Computed values

crystal, space group, system, observed, functional, remark, result
AlGeTe3, -, "neutral V_Al defect in a sheet, 40-atom supercell", -, r²SCAN, -, "thickness t measured between outermost atomic centres 3.771 Å; avg. 1NN radial relaxation around the defect (+ outward, − inward) 0.130 Å; maximum displacement of a host atom from its unrelaxed position 0.147 Å"
Mg3Pd2Ag3, P-62m, -, -, LDA, doubtful: it includes the strain energy of another functional's geometry, formation energy -0.37 eV per atom
In6GaP3As4, R3m, "Ge_In defect (site 3 of 6), 5.56% Ge-doped", -, r²SCAN, -, a-axis lattice constant 4.215 Å; lattice constant c 72.07 Å; average distance from the impurity site to the 4 nearest atoms 2.444 Å; relative change in volume per atom -0.438 %
MgCuP, P63mc, -, -, SCAN+rVV10, -, CBM effective mass 0.34 m0
HfGeO4 (hafnium germanate), I41/amd, "(110) facet, 11.8 Å thick layer", -, GGA-PBEsol, -, surface energy per unit area 1.22 J m⁻²
Mg2PtPd3, Cmmm, "(100) facet, 6.0 Å thick layer", -, optB88-vdW, -, WF 4.76 eV
VCr3Fe10, Amm2, -, -, MACE-MPA-0 (machine-learned potential), -, transverse elastic wave velocity in the polycrystal 3.411 km/s; Debye temperature (elastic) 495.2 K
Zr3Au2Zn4, C2/m, -, -, BEEF-vdW, -, mean density of states in a window of roughly ±0.2 eV centred on EF 0.658 states/eV per atom
cubic dicalcium stannide, -, "(111) facet, 8.6 Å thick layer", -, GGA-PBEsol, -, EA 2.25 eV
ScBi2S4Br, C2/m, "neutral Bi vacancy, 48-atom cell", -, HSE, -, "avg. 1NN radial relaxation around the defect (+ outward, − inward) -0.180 Å; maximum displacement of a host atom from its unrelaxed position 1.282 Å"
RuPt4Pd3, I4/mmm, "(100) facet, 7.7 Å thick layer", -, HSE, doubtful: it includes the strain energy of another functional's geometry, surface energy per unit area 2.00 J m⁻²
NiCu2Al2, -, "(0001)-oriented film, film thickness ~10 Å, plane indexed on the ordered lattice, Mg replacing the outermost Al atoms", -, r²SCAN, -, net magnetic moment μ 0.03 μB/atom
Zr3CN, R3m, "Mo_Zr defect (next to 3 N), 1 out of 21", -, r2SCAN+D3(BJ), -, mean density of states in a window of roughly ±0.4 eV centred on EF 0.497 states/eV per atom
In4Ga2P5As, Pm, "neutral V_Ga defect (next to 4 P), relative to the pure elements, supercell of 24 atoms", -, GGA-PBEsol, doubtful, formation energy E_f 4.18 eV
Sr2CaPbTe4, P2/m, "neutral V_Te defect (next to 1 Ca, 2 Pb and 3 Sr), relative to the pure elements, supercell of 32 atoms", -, HSE, doubtful: it includes the strain energy of another functional's geometry, formation energy E_f 3.41 eV
BaLaFeO4, I4mm, "(100) facet, 3.8 Å thick layer", -, GGA-PBEsol, -, EA 3.07 eV
RbPtO6I, P312, -, -, TM, doubtful, CBM effective mass 2.05 m0
SrScAgSeTe2, Cmcm, "(110) facet, 8.1 Å thick layer", -, HSE, -, calculated minimum direct band gap 2.168 eV
Pt2B, Fddd, "(010) facet, 4.3 Å thick layer", -, GGA-PBEsol, -, surface energy per unit area 1.83 J m⁻²
La2Mo2C3, C2/m, -, -, r²SCAN, -, closest atom–atom distance 2.054 Å
ilmenite-type nickel titanate, -, -, "ordered moment = 2.2 μB (trigonal, for Ni, 4.2 K)", GGA-PBEsol, -, maximum atom-resolved spin moment 1.485 μB
GaAlSeS, P3m1, -, -, LDA, -, calculated Eg 1.10 eV
Fe3Ni5, Cmmm, -, -, LAK, -, net magnetic moment μ 1.54 μB/atom
Zr2InN, -, "(11-20)-oriented film, film thickness ~10 Å, plane indexed on the ordered lattice", -, GGA-PBEsol, -, a-axis lattice constant 5.636 Å; unit cell dimension b 7.668 Å; mean nearest-neighbour (NN) spacing 2.395 Å; thickness t measured between outermost atomic centres 8.230 Å
Y3NiAlS7, P63, -, -, GGA-PBEsol, -, maximum atom-resolved spin moment 1.141 μB
MgNbCo2, P4/mmm, "(110) surface, 8.6 Å film", -, r²SCAN, doubtful: it includes the strain energy of another functional's geometry, surface energy per unit area 2.07 J m⁻²
ordered YSc0.5Al0.5N2, C2/m, "Hf_Y defect, 1 out of 8", -, r²SCAN, -, a-axis lattice constant 10.69 Å; unit cell dimension b 3.241 Å; lattice constant c 5.669 Å; average distance from the impurity site to the 6 nearest atoms 2.231 Å; relative change in volume per atom -1.284 %
ordered Hf0.5Zr0.5SSe, C2/m, "nanosheet, layer count 3", -, optB88-vdW, -, hole eff. mass (directional harmonic avg.) 0.219 m0
Nb3Te2, I4/mmm, "neutral Nb_Te defect, 25-atom supercell", -, LDA, -, mean density of states in a window of roughly ±0.4 eV centred on EF 0.688 states/eV per atom
InGa6As4Sb3, P1, "neutral V_Sb defect (site 1 of 3), relative to the pure elements, supercell of 28 atoms", -, r2SCAN+rVV10, -, formation energy E_f 2.78 eV
As3Se2, R-3m, -, -, rVV10, -, mean density of states in a window of roughly ±0.4 eV centred on EF 0.491 states/eV per atom
CoPt2Ni2Si4, -, "(11-20)-oriented film, film thickness ~8 Å", -, GGA-PBEsol, -, a-axis lattice constant 6.733 Å; unit cell dimension b 9.410 Å; mean nearest-neighbour (NN) spacing 2.276 Å; thickness t measured between outermost atomic centres 6.254 Å